Computed values

r2SCAN+rVV10 run on Ti2Nb4Ni9 (Cm) (remark: doubtful: it includes the strain energy of another functional's geometry) finished: formation enthalpy = -0.2 eV/atom
DFT-r2SCAN run on TaMoRu2Ni2Si6 (Cm, #8), +3% uniaxial strain along [001] finished: distance from Ru to its farthest first-shell neighbor = 2.529 Å, avg. transverse strain εT = -1.198 %
SG4 run on K2HfCu2S4 (C2/m, #12) (remark: doubtful: it includes the strain energy of another functional's geometry) finished: formation enthalpy = -1.1 eV/atom
PET-OMat-S (machine-learned potential) run on Ga6InN2As5 (Cm, #8) finished: G_VRH = 38.43 GPa, polycrystalline Young's modulus (Hill) = 97.73 GPa, νH = 0.272, empirical-model Hv = 5.803 GPa, polycrystalline longitudinal elastic wave velocity vl = 4.742 km s⁻¹, transverse acoustic velocity vT in polycrystalline form = 2.656 km s⁻¹